Formula; Space group; Case; Method; Strain energy per atom [meV per atom]; Uniaxial stress σ (positive in tension) [GPa]; Hole eff. mass (directional harmonic avg.) [m₀]
Bi1 Li1 Se1 Te1; No. 31; +3% uniaxial strain along [001]; DFT (PBEsol); 2.402; 0.959; 0.730